First-principles data

the reaction Si2H6* → SiH3SiH2* + H* on Ni-terminated δ-Ni2Si(100) (axes b < a < c) precovered with 2.9 CH2CHCH2 per nm², 1.05 nm² cell
functional: optB88-vdW//rev-vdW-DF2
remark: the same calculation in rev-vdW-DF2 missed its lab check on clean surfaces' barriers; the layer rearranges into a higher form than its reference, and a lower one may exist
apparent activation energy relative to the gas-phase reactant: -1.50 eV
change in transition-state energy from the clean surface, with both energies relative to the gas: 1.17 eV

scission of surface-bound Co(CH2CHCH2)(CO)3 into surface-bound Co(CH2CHCH2)(CO)2 and CO on the Co/Si termination of CoSi2(110)
functional: RPBE//rev-vdW-DF2
remark: DFT didn't follow the whole path
apparent activation energy relative to the gas-phase reactant: 0.67 eV

CH3CH2OH* → CH2CH2OH* + H* on Ir(111) with 2.5 nm⁻² of preadsorbed N,N'-dimethylacetamidinate, 1.61 nm² cell, Me-amd: N,N'-dimethylacetamidinate
functional: optB88-vdW//rev-vdW-DF2
remark: the same calculation in rev-vdW-DF2 missed its lab check on clean surfaces' barriers; any barrier to entering the layer is left out
apparent activation energy relative to the gas-phase reactant: 0.23 eV

dissociation of adsorbed MoOCl3 into adsorbed MoOCl2 and Cl on CO-precovered Mo(110) (10.7 CO per nm²), A = 1.12 nm²
functional: optB88-vdW//rev-vdW-DF2
remark: the same calculation in rev-vdW-DF2 missed its lab check on clean surfaces' barriers; the saddle has no imaginary mode on a rigid slab; the top lies below the separated reactants or products
apparent activation energy relative to the gas-phase reactant: -0.73 eV
change in transition-state energy from the clean surface, with both energies relative to the gas: 4.37 eV

dissociation of adsorbed SiH2Cl2 into adsorbed SiH2Cl and Cl on the Si-terminated C54-TiSi2(111) surface precovered with 4.4 CH3CH(CH3)O/nm², A = 1.36 nm²
functional: rev-vdW-DF2
remark: this method missed its lab check on clean surfaces' barriers; the layer has a lower arrangement that the search missed; the surface itself rearranges; counts from the reactant's rearranged layer; the top may be too high, as its layer is in a higher form than the reactant's; the search may have missed a lower arrangement of the layer; getting through the layer probably has a higher barrier
apparent activation energy relative to the gas-phase reactant: 0.99 eV

reaction Ru(Me-amd)2(CO)2* → Ru(Me-amd)(CO)2* + Me-amd* on Ru(0001) precovered with 12.6 Si per nm², 1.59 nm² cell, Me-amd: N,N'-dimethylacetamidinate
functional: rev-vdW-DF2
remark: this method missed its lab check on clean surfaces' barriers; the layer has a lower arrangement that the search missed; the surface itself rearranges; the search may have missed a lower arrangement of the layer; the path may rise further; only an estimate, as no saddle converged
apparent activation energy relative to the gas-phase reactant: -0.88 eV

decomposition of WOF4* to WF4* + O* over silicon-terminated tetragonal WSi2(112) with preadsorbed tungsten (18.5 atoms/nm²), A = 1.24 nm²
functional: rev-vdW-DF2
remark: this method missed its lab check on clean surfaces' barriers; the barrier may be too high, as the path starts above the reactants' lowest state; the surface itself rearranges; the layer is metastable; further bonds break past the saddle
apparent activation energy relative to the gas-phase reactant: -4.54 eV

cleavage of MoO2Br2* into MoO2Br* + Br* on a Mo3Si(110) slab terminated by Si and pre-covered by 3.7 N(CH3)2 per nm², A = 1.35 nm²
functional: optB88-vdW//rev-vdW-DF2
remark: the same calculation in rev-vdW-DF2 missed its lab check on clean surfaces' barriers; the barrier may be too high, as the path starts above the reactants' lowest state; the layer rearranges into a higher form than its reference, and a lower one may exist; the search may have missed a lower arrangement of the layer
apparent activation energy relative to the gas-phase reactant: -1.90 eV
change in transition-state energy from the clean surface, with both energies relative to the gas: 0.97 eV

SiH2Cl2* → SiH2Cl* + Cl* on Si-terminated IrSi(011) (b < a < c) with 7.6 Si nm⁻² preadsorbed, A = 1.57 nm²
functional: RPBE//rev-vdW-DF2
apparent activation energy relative to the gas-phase reactant: 0.85 eV

dissociation of adsorbed BH2OC(CH3)(CHC(CH3)(O)) into acac* and BH2* on Rh(100), acac: acetylacetonate
functional: RPBE//rev-vdW-DF2
remark: further bonds break past the saddle
apparent activation energy relative to the gas-phase reactant: 0.62 eV

reaction MoH2Cp2* → MoH2(Cp)* + (Cp)* on Si-terminated tetragonal MoSi2(112) precovered with 19.4 Mo per nm², A = 1.65 nm²
functional: rev-vdW-DF2
remark: this method missed its lab check on clean surfaces' barriers; the surface itself rearranges; DFT didn't follow the whole path
apparent activation energy relative to the gas-phase reactant: -3.99 eV

reaction RuCp2* → Ru(Cp)* + (Cp)* on Al/Ru-terminated RuAl(110)
functional: RPBE//rev-vdW-DF2
remark: the path may rise further; only an estimate, as no saddle converged
apparent activation energy relative to the gas-phase reactant: 2.53 eV

cleavage of SiHCl3* into SiCl3* + H* on a NbSi2(10-12) slab terminated by Si and pre-covered by 3.9 CH3O per nm², A = 1.53 nm²
functional: rev-vdW-DF2
remark: this method missed its lab check on clean surfaces' barriers; the saddle is mainly another motion than the bond's breaking
apparent activation energy relative to the gas-phase reactant: -0.27 eV

decomposition of SiClI3* into SiI3* and Cl* over Ni/Si-terminated NiSi(010) (lattice constants ordered b < a < c)
functional: RPBE//rev-vdW-DF2
remark: it probably has a faster way to split; only an estimate, as no saddle converged; a reactant or product has no intact minimum
apparent activation energy relative to the gas-phase reactant: 0.13 eV

surface step RhCl(CO)2(ads) → RhCl(CO)(ads) + CO(ads) on Al/Rh-terminated RhAl(110) with a preadsorbed Cl coverage of 5.9 nm⁻², A = 1.01 nm²
functional: RPBE//rev-vdW-DF2
apparent activation energy relative to the gas-phase reactant: 0.44 eV
change in transition-state energy from the clean surface, with both energies relative to the gas: 2.11 eV

the reaction SiH4* → SiH3* + H* on Si-terminated PtSi(011) (axes b < a < c) precovered with 10.1 F per nm², 1.58 nm² cell
functional: r²SCAN+rVV10//rev-vdW-DF2
remark: the same calculation in rev-vdW-DF2 missed its lab check on clean surfaces' barriers; the layer has a lower arrangement that the search missed; the surface itself rearranges; counts from the reactant's rearranged layer; the top may be too high, as its layer is in a higher form than the reactant's; may include a further rebuilding of the surface; the barrier may be too low, as DFT didn't follow the whole path
apparent activation energy relative to the gas-phase reactant: 0.68 eV